Simulation summary

[r2SCAN+rVV10] GdIn23As8Se24 (Cm): ρ_calc = 5.34 g/cm³, E_hull (compound itself excluded from the hull) = 48 meV per atom, cohesive energy per atom = 3.36 eV per atom
[r2SCAN+rVV10] SnGe6Si (P-42m): ρ_calc = 5.12 g/cm³, E_hull (compound itself excluded from the hull) = 43 meV per atom, cohesive energy per atom = 4.04 eV per atom